First-principles data

With r2SCAN, we obtain for FeNi7B4 in Cmm2, no. 35 a DOS within ~0.4 eV of E_F of 0.633 states/eV per atom, a degree of spin polarisation around E_F of -19.04 %, a G_H of 112.8 GPa, a Young's modulus E in the Hill approximation of 296.5 GPa, a largest single-site spin moment (m_max) of 2.518 μ_B and a Poisson's ratio (Hill) of 0.314.
With HSE06+D3(BJ), we obtain for VPt3Se4Te4 in P3m1 (spins alternating (0001) planes) a DOS within ~0.4 eV of E_F of 0.192 states/eV per atom and a largest single-site spin moment (m_max) of 1.976 μ_B.
Calculations on Lu6As3Sb2Bi in C2/m, no. 12 with BEEF-vdW yield a DOS within ~0.4 eV of E_F of 0.157 states/eV per atom.
With r2SCAN+rVV10, we obtain for GeZnO2 in P4mm, no. 99 a DOS within ~0.4 eV of E_F of 0.128 states/eV per atom.